Simulation summary

optB88-vdW//rev-vdW-DF2 gives the reaction Ru(PhEt)(chd)* → Ru(PhEt)* + chd* on Ru(0001) precovered with 1.3 PhEt per nm² (1.59 nm² cell, PhEt: ethylbenzene, chd: 1,3-cyclohexadiene) (remark: the same calculation in rev-vdW-DF2 missed its lab check on clean surfaces' barriers; the path may rise further; only an estimate, as no saddle converged) an E$_a$ from the adsorbed reactant of 0.91 eV. r2SCAN+rVV10//rev-vdW-DF2 predicts that the reaction tmm* → CH2C(CH)CH2* + H* on Mo(111) (tmm: trimethylenemethane) (remark: the same calculation in rev-vdW-DF2 missed its lab check) has an E$_a$ from the adsorbed reactant of 0.93 eV.